Simulation summary

DFT-r2SCAN predicts that CdZrWO₆ (space group P4₂nm) has a computed lowest direct bandgap of 2.82 eV and a computed electronic band gap Eg with SOC included of 2.72 eV.

DFT-r2SCAN gives Rb₄IrO₅ (space group I4) a computed lowest direct bandgap of 1.21 eV and a computed electronic band gap Eg with SOC included of 0.86 eV.

DFT-r2SCAN gives AgAs₂O₆ (space group C2/c) a computed lowest direct bandgap of 0.59 eV.

DFT-HSE06 gives LiSc₂NbN₄ (space group Fmm2) a computed lowest direct bandgap of 2.04 eV and a computed electronic band gap Eg with SOC included of 1.61 eV.

r²SCAN+rVV10 gives silicon diarsenide (space group Pnma) a computed lowest direct bandgap of 0.98 eV.

DFT-HSE06 predicts that Rb₂Ag(SCN)₃ (space group P2₁/c) has a computed lowest direct bandgap of 4.32 eV and a computed electronic band gap Eg with SOC included of 4.27 eV.

r²SCAN+U gives RaY₂NiO₅ (space group Immm) a computed lowest direct bandgap of 3.26 eV and a computed electronic band gap Eg with SOC included of 3.06 eV.

r²SCAN+rVV10 gives MnFeSe2 (space group P-4m2) a computed lowest direct bandgap of 0.50 eV.

DFT-HSE06 gives LiAc₂SbO₆ (space group C2/m) a computed lowest direct bandgap of 5.97 eV, a computed electronic band gap Eg with SOC included of 5.64 eV and a computed smallest direct gap including spin–orbit coupling (SOC) of 5.88 eV.

r²SCAN+rVV10 predicts that Li2TlScI6 (space group R3) has a computed lowest direct bandgap of 2.30 eV and a computed electronic band gap Eg with SOC included of 2.04 eV.

DFT-HSE06 gives lanthanum disilicate (space group C2/m) a computed lowest direct bandgap of 6.30 eV and a computed electronic band gap Eg with SOC included of 6.22 eV.

DFT-HSE06 predicts that Sr3InP3 (space group Pnma) has a computed lowest direct bandgap of 1.43 eV and a computed electronic band gap Eg with SOC included of 1.43 eV.